First-principles data

Crystal, Space group, Case, Method, Remark, E_vac − E_F [eV]
tetragonal MnCo3Al4(110), "P4/mmm, No. 123", 10.0 Å thick layer, DFT-r2SCAN, doubtful, 4.8
LiFePb2O6, -, "film, in (010) orientation,, ~8 Å thick, indexed on the ordered crystal's axes", DFT (LDA), not the ground state, 5.3